Computed values

Br5SbTl2 (C2) / r2SCAN+rVV10 / calculated energy band gap 1.59 eV
Cs2O2Sn (P2_12_12_1) / r2SCAN+rVV10 / calculated energy band gap 2.33 eV
K3Sc2USe6 (C2/m) / HSE06 hybrid DFT / calculated energy band gap 1.12 eV
ordered Ba0.5Sr0.5F2 (R-3m) / HSE06 hybrid DFT / calculated energy band gap 8.70 eV
Am4O11Pa2 (C2) / HSE06 hybrid DFT / calculated energy band gap 2.13 eV
rubidium chlorate (RbClO3) (R3m) / HSE06 hybrid DFT / calculated energy band gap 6.88 eV
K2N4TiU (P2/m) / HSE06 hybrid DFT / calculated energy band gap 1.79 eV
Cr3Ir2N (P4132) / r2SCAN meta-GGA / calculated energy band gap 0.00 eV
RbS2Tm (R-3m) / HSE06 hybrid DFT (remark: 4f levels left out) / calculated energy band gap 3.24 eV
B6Fe2Mg (Immm) / r2SCAN meta-GGA / calculated energy band gap 0.00 eV
MgCoMn3O8 (R-3m) / HSE06 hybrid DFT / calculated energy band gap 2.35 eV
AlMg2Ru (P4mm) / r2SCAN meta-GGA / calculated energy band gap 0.00 eV
CoCuRhV (F-43m) / r2SCAN meta-GGA / calculated energy band gap 0.00 eV
In3LaSr2 (Cmmm) / r2SCAN meta-GGA / calculated energy band gap 0.00 eV
F5FeKORb2 (I4mm) / HSE06 hybrid DFT / calculated energy band gap 3.61 eV
Y4Pt3Ag (R-3m) / r2SCAN meta-GGA / calculated energy band gap 0.00 eV
AuCuPt (I4mm) / HSE06 hybrid DFT / calculated energy band gap 0.00 eV
SrLaTi2O6 (Pc) / HSE06 hybrid DFT / calculated energy band gap 0.83 eV
Cl4PdRbTl (Pmmm) / r2SCAN+rVV10 / calculated energy band gap 1.54 eV
BCrO4Sn (Pnma) / HSE06 hybrid DFT / calculated energy band gap 3.32 eV
Br3Cs2HgI (P2_1/m) / HSE06 hybrid DFT / calculated energy band gap 3.35 eV
FeNa2O6Os (C2/m) / HSE06 hybrid DFT / calculated energy band gap 0.00 eV
BaGa2MgSn2 (P-3m1) / r2SCAN meta-GGA / calculated energy band gap 0.00 eV
MgPtSn (Pnma) / r2SCAN meta-GGA / calculated energy band gap 0.00 eV